According to ωB97X-D3(BJ), the gas-phase silylation reaction Al(CH3)2Cl + Si2Cl6 → Al(SiCl3)(CH3)Cl + SiCl3CH3 has a reaction entropy ΔSr (298 K, 1 bar) of 13.8 J/(mol K) and a zero-point energy correction to the reaction enthalpy of 3.7 kJ/mol.

According to hybrid DFT (HSE06), the complex formed by an O atom occupying a C lattice site and interstitial H (O(C)–H(i)) in 4H-silicon carbide [P63mc, #186] (on the quasi-cubic site of C, net spin 1 μB at charge 0 and 0 μB at charge -1, in a metastable form at charge 0) has a (−1/0) acceptor level above the valence band of 2.89 eV and a (−1/0) acceptor level below the conduction band of 0.25 eV.

At the hybrid DFT (HSE06) level, an O vacancy near the interface of amorphous ZrO2 on amorphous SiO2 (0.3 Å into the amorphous ZrO2 from interface 1) (remark: one site in one model; a lower structure may be missing; this method missed its lab check) shows a thermodynamic charge-state transition energy (+2/0) measured from the valence band top of amorphous ZrO2 of 3.30 eV.

According to r2SCAN on HSE06 geometries, a Re atom occupying a Mg lattice site (Re(Mg)) in MgO (magnesium oxide) (charge +1, spin 1, about D4h symmetry, nucleus: Mg with 6 O at 2.06 to 2.15 Å, 3.02 Å from the atom with the most spin, mean of 8 alike) (remark: the sign means little, as η is near 1) has a ²⁵Mg quadrupolar coupling constant CQ of -1.57 MHz.

According to HSE06-D3//r2SCAN+rVV10, BF3 adsorbed on fluorinated monoclinic ZrO2(-111), with 18.0 F per nm² (coverage 0.75 per nm², intact) (remark: not checked against measurements; the surface is metastable, as it has a lower form; a bond of the surface opens) has an adsorption energy (negative if bound) of -0.55 eV.

According to hybrid DFT (HSE06), a near-interfacial O vacancy in the Al2O3/In0.5Ga0.5As(001) heterostructure (As-terminated substrate) (5.2 Å into the amorphous Al2O3 from interface 1, the upper As-terminated (001) face of In0.5Ga0.5As against Al2O3) (remark: one site in one model; shallow levels aren't counted; a lower structure may be missing) has a stable charge from the valence band maximum to the conduction band minimum of In0.5Ga0.5As of 2 e.

At the r2SCAN on HSE06 geometries level, the complex formed by a Be atom occupying a Ga lattice site and a Ge atom occupying a Ga lattice site (Be(Ga)–Ge(Ga)) in beta-gallium oxide [C2/m, #12] (charge +1, spin 1/2, on the Ga site with 4 O at a mean 1.84 Å and the Ga site with 4 O at a mean 1.84 Å, about C1 symmetry, nucleus: O with 1 Be at 1.90 Å and 2 Ga at 2.09 to 2.12 Å, with the most spin) (remark: in a test radical the isotropic part was over 25% off the all-electron value) shows an isotropic ¹⁷O HFCC of -103 MHz and a ¹⁷O anisotropic hfi parameter (A∥ − a)/2 of -124 MHz.

According to LAK on r2SCAN geometries, the nearest metal to an H on metal at an O vacancy holding two H (charge +2) in amorphous mixed oxide of indium, gallium and zinc in the atomic proportions 5:1:3 (remark: such values missed their lab check, which had only other elements; a learned potential made the glass; some sites include a lasting rearrangement of the glass) has a 5-site mean of the magnitude of C_Q = eQV_zz/h for In-115 where the atom in question is In of 234 MHz, a smallest ¹¹⁵In NMR quadrupolar coupling magnitude C_Q among 5 sites where the atom in question is indium of 159 MHz, an upper end of the range of ¹¹⁵In C_Q magnitudes at 5 indium sites of 286 MHz and a 1σ scatter of absolute ¹¹⁵In C_Q values over 5 sites occupied by In of 57 MHz.

According to DFT-PBEsol, polar orthorhombic (Pca21) HfO2 with La on 12.5% of the cation sites and compensating vacancies on 3.12% of the O sites, with the dopants filling adjacent cation planes in turn, normal to the polar phase's c axis (stress-free, Hf28La4O62 cell, single domain, axis 1 the long one and 3 along the polarization as counted from fluorite) (remark: not checked against measurements; the polar phase is strongly distorted) has a C11 of 352 GPa, a C22 of 379 GPa, a C33 of 345 GPa, a C23 of 128 GPa, a C13 of 115 GPa and a C12 of 141 GPa.

At the BEEF-vdW on rev-vdW-DF2 geometries level, an ordered monolayer of the amine C6H7N (R-NH2 → RNH2*, R = phenyl) on bare Pd(111) (5.09 molecules per nm², 2 per cell) (remark: not checked against measurements; r2SCAN+rVV10's magnetism here may be an artefact; not every molecule is bonded to the surface; without spin, though the layer may be magnetic) shows a per-molecule reaction energy ΔEr (from the uncoated surface and gaseous reactant, ΔEr < 0 favorable) of -0.45 eV.

At the HSE06-D3//r2SCAN+rVV10 level, MgCp2 adsorbed on Si(111), with one Cl on each top Si atom (coverage 0.87 per nm², intact) (remark: not checked against measurements) shows an adsorption energy (negative if bound) of -0.46 eV.

At the DFT (r2SCAN) level, an O atom (bonded to 3 In and 1 Ga; 2.57 Å from the defect) at interstitial H (charge +1; as a hydroxyl; nearest metals In at 2.4 Å, In at 2.4 Å, In at 3.0 Å, Ga at 3.1 Å and Ga at 3.1 Å) in a-In-Ga-O (cation ratio In:Ga = 2:1) (remark: such values missed their lab check; a learned potential made the glass) shows an oxygen-17 quadrupolar coupling C_Q of 1.45 MHz and an asymmetry ηQ of the quadrupole coupling tensor of 0.87.

According to HSE06 on r2SCAN geometries, a Zn atom (bonded to 4 O and 1 H; to 4 O without the defect; 2.16 Å from the defect) at interstitial H (charge -1; as H on metal; nearest metals Zn at 1.6 Å, Zn at 1.8 Å, Zn at 2.2 Å, Zn at 3.3 Å and Zn at 3.3 Å) in a-In-Zn-O (cation ratio In:Zn = 1:5) (remark: such values missed their lab check; a learned potential made the glass; usually not the lowest form at this charge; includes a lasting rearrangement of the glass) has a ⁶⁷Zn quadrupolar coupling constant C_Q of 23.7 MHz.

At the DFT (r2SCAN) level, the complex formed by an Al atom occupying a La lattice site and a Si atom occupying a La lattice site (Al(La)–Si(La)) in hexagonal lanthanum oxide (charge -1, C1 symmetry, atom: the defect's Si, with 3 O as neighbours) (remark: the structure may be metastable in r2SCAN) shows a largest wavenumber from the one-atom partial Hessian (rest of the lattice frozen) of 507 cm-1, a single-atom vibrational frequency along the axis of intermediate stiffness with all other atoms frozen of 474 cm-1 and a lowest vibrational wavenumber from the single-atom partial Hessian (all other atoms frozen) of 387 cm-1.

According to ωB97M-V/C-PCM//B3LYP-D4, the reaction of the HF2⁻ anion with SnF3–OSn(OH)3 (model compound for SnO2) that cleaves the Sn–O linkage in water (3 further explicit waters, etchant at 1 mol/L, a path on which the metal first binds the new group) (remark: this method missed its lab check; includes the metal's uptake of water; the metal may hold too few waters; forms with a further bridge, which can be much lower, were left out) has a Gibbs free energy of the product complex relative to the separated reactants at 25 °C of -222.1 kJ/mol.

At the DFT (r2SCAN) level, a Ga atom (bonded to 5 O; 3.63 Å from the defect) at an O vacancy (charge 0; the missing O was bonded to 2 Ga and 1 Zn; nearest metals Ga at 1.4 Å, Ga at 1.6 Å, Zn at 2.4 Å, Ga at 3.1 Å and Ga at 3.3 Å) in a-Ga-Zn-O (cation ratio Ga:Zn = 2:1) (remark: such values missed their lab check; a learned potential made the glass) shows a ⁷¹Ga quadrupole coupling C_Q (eQV_zz/h) of 11.5 MHz and an asymmetry ηQ of the quadrupole coupling tensor of 0.86.

At the ωB97M-V//ωB97X-D3(BJ) level, gaseous PtBrF5 shows a GS spin multiplicity of 3.

According to CCSD(T)//ωB97X-D3(BJ), the gas-phase dissociative ionization e⁻ + SiPhF2 → SiPhF + F⁺ + 2 e⁻ (remark: not checked against measurements) has a reaction threshold energy from thermochemistry at 0 K of 22.34 eV.

According to RPBE ΔSCF on r2SCAN+rVV10 geometries, a surface Pt atom (bonded to 9 Pt, and to W of the adsorbate; 0.1 Å above the adsorbate-free surface's top heavy atom; Pt-Pt 2.74 to 2.86 Å, Pt-adsorbate W 2.89 Å) beside the adsorbed product of the step W(CO)5* → W(CO)4* + CO* (earlier: W(CO)6 dissociates at its bond to CO) on adsorbate-free Pt(111) (coverage 0.94 per nm²) (remark: its lab check passed, but had no case like this; the program warned about the relaxation's electronic state; the product may have lower forms) has an EB(Pt 4f7/2) (EF = 0, calibrated to one experimental line) of 70.86 eV and a binding energy offset of the platinum 4f7/2 photoemission peak from the substrate's own peak of -0.20 eV.

According to r2SCAN+rVV10, the band of the O-H stretch of hydrogen-bonded OH bonded to Ga and In (the higher in wavenumber of 2 such; one mode per cell) at the reacting site after the step O-H* + MoO2Cl2 → O-MoO2Cl* + HCl on OH-terminated amorphous InGaZnO4 (6.9 OH nm⁻²) (1.2 nm² cell) (remark: one small patch, and a learned potential made the glass; the product may have lower forms) has an average length of the stretching bonds of 0.981 angstrom, a longitudinal Cartesian force constant between the bonded atoms of 40.5 eV/Å² and a hydrogen-bonding distance r(H···O) of 1.78 angstrom.

According to r2SCAN ΔSCF on r2SCAN+rVV10 geometries, a C atom (in C6H6N; bonded to H and 2 C; one of 5 alike) of the adsorbed product of the step OH* + aniline → NHPh* + H2O on OH-terminated bixbyite In2O3(111) with a bridging OH density of 3.4 nm⁻² (coverage 0.56 per nm²) (remark: not checked against measurements; the product may have lower forms) has a core-level C 1s binding-energy shift (relative to C bonded to H and 2 C in gaseous aniline, C-C 1.39 to 1.40 Å) of -1.32 eV, an initial-state part of the C 1s shift (relative to C bonded to H and 2 C in gaseous aniline, C-C 1.39 to 1.40 Å) of 0.15 eV and a final-state (screening) part of the C 1s shift (relative to C bonded to H and 2 C in gaseous aniline, C-C 1.39 to 1.40 Å) of -1.47 eV.

At the hybrid DFT (HSE06) level, F_i in a-In-Ga-Zn-O (In:Ga:Zn = 3:1:2) (at a site where it rests at charge -1 as a fluoride ion, with F bonded to In at 2.18 Å, Ga at 2.32 Å, In at 2.34 Å, Zn at 2.50 Å, Fermi level at the conduction band minimum, against ½F2) (remark: a learned potential made the glass; not checked against measurements; one site in one model) shows an E_form, charge state -1 of -2.78 eV.

According to r2SCAN+rVV10, a gain peak (mostly the symmetric stretch of H bonded to Mo and Si) in the infrared difference spectrum (after less before, reacting groups only, field normal to the surface, 20 cm-1 line width) of the step SiH4 → SiH3* + H* on bare Mo(110) (1.1 nm² cell) (remark: not checked against measurements; the product may have lower forms) has a ΔIIR gained per cell (equal-height single line) of 20 km/mol.

According to RPBE, N diffusion in bulk hcp Ti (remark: the same calculation in r2SCAN missed its lab check) has an excess energy of N on a substitutional site over the most favorable N configuration there of 2.54 eV and an energy of the N interstitial relative to the lowest-energy N configuration there of 0.00 eV.

At the HSE06 on r2SCAN geometries level, an O atom (bonded to 3 In and 1 Ga; 3.86 Å from the defect) at interstitial H (charge -1; as a hydroxyl; nearest metals Ga at 2.4 Å, In at 2.6 Å, Ga at 2.7 Å, Ga at 2.8 Å and Ga at 3.1 Å) in a-In-Ga-O (cation ratio In:Ga = 1:2) (remark: such values missed their lab check; a learned potential made the glass; metals trap two of the electrons, and in HSE06 such forms are almost never as stable as charge +1; includes a lasting rearrangement of the glass) shows an oxygen-17 quadrupolar coupling C_Q of 3.35 MHz.

At the RPBE on r2SCAN+rVV10 geometries level, a shorted capacitor of polar (Pca21) Hf0.5Zr0.5O2 (001) between B-ended ZrB2(0001) electrodes (8 cation planes thick, ordered alloy, AlB2-type ZrB2 strained to fit the film, abrupt single-domain model, polarization counted from cubic fluorite) (remark: the same calculation in HSE06 missed its lab check) shows an EC − EF at the interface that the polarisation points towards of 2.43 eV and a p-type Schottky barrier with polarisation pointing towards the interface of 1.77 eV.

At the r2SCAN on HSE06 geometries level, a Mn atom occupying an Al lattice site (Mn(Al)) in AlN (aluminum nitride) (charge +2, spin 1, about C3v symmetry, nucleus: Al with 4 N at 1.86 to 1.98 Å, 3.15 Å from the atom with the most spin, mean of 6 alike) (remark: the isotropic part lacks core polarization) shows a ²⁷Al Fermi contact coupling A_iso of 7.42 MHz and a b(²⁷Al) = (A∥ − A_iso)/2 of 1.03 MHz.

At the HSE06-D3(BJ) on r2SCAN+rVV10 geometries level, the ZrSSe-on-ZrS2 bilayer with the ZrSSe layer ordered S-Zr-Se upward, in the intermediate stacking midway between AbC AcB and AbC BaC (sites lettered from the bottom, anions in capitals, strained to a common lattice) (remark: not checked against measurements) shows a potential step ΔV (upper minus lower vacuum) of -42.9 mV.

At the rev-vdW-DF2 level, the band of the symmetric C-H stretch of CH3 bonded to Si (one mode per cell) at the reacting site after the step SiH3CH3(g) → SiH2CH3* + H* (at the two atoms of one dimer (bare Ge and bare Ge)) on pristine Ge(001)(2×1) (2.6 nm² cell) (remark: the product may have lower forms) shows an average length of the stretching bonds of 1.103 angstrom.

At the HSE06-D3(BJ)//r2SCAN+rVV10 level, the etch step (*O)Si(CH3)3 + HF(g) + MeOH(g) → (*O)SiF(CH3)2 + CH3OH(g) + CH4(g) (HF replacing CH3, with MeOH as the proton's relay) on α-cristobalite SiO2(101) with 2.4 OSiMe3 and 2.4 OH per nm² (1.63 nm² cell) (remark: not checked against measurements) shows a total binding energy of the two co-adsorbed molecules before reaction (negative if bound) of -1.24 eV, a ΔE (separated reactants → separated products) of -1.66 eV, a reaction energy from the separated reactants to the separated products, at the best site found of -1.88 eV and an energy of reaction from the isolated reactants to the adsorbed products, without desorption of -2.57 eV.

At the r2SCAN+rVV10 level, the reaction La-O + NH3 → La-NH2 + H-O of one molecule with one La-O bond in amorphous phase of La2Si2O7 (at one 2.16 Å bond picked for a low transition state and for a low product, with the attacked La bonded to 6 O, and the leaving O to 3 La at angles of 127° and 138° to the bond) (remark: barely checked against measurements; a learned potential made the glass; probably about 0.2 eV too low, to judge by coupled cluster on molecules; the search is unsure in glasses with a metal; the attacked bond doesn't fully break) shows an energy of the transition state with respect to the separated reactants (free molecule and glass) of -0.10 eV and a reaction barrier measured from the molecule's most stable state beside the bond of 1.05 eV.

According to rev-vdW-DF2 on r2SCAN+rVV10 geometries, the reaction Sr-O + HCl → Sr-Cl + H-O of one molecule with one Sr-O bond in amorphous SrTiO3 (at one 2.59 Å bond picked as typical, with the attacked Sr bonded to 7 O, and the leaving O to 1 Ti and 3 Sr at angles of 89°, 97° and 110° to the bond) (remark: the same calculation in r2SCAN+rVV10 missed its lab check on reaction energies; a learned potential made the glass; other bonds change too; the search is unsure in glasses with a metal; the molecule falls apart with no barrier; includes a lasting rearrangement of the glass) has an overall reaction energy from the free gas molecule and guest-free glass to the product (negative if downhill) of -0.12 eV.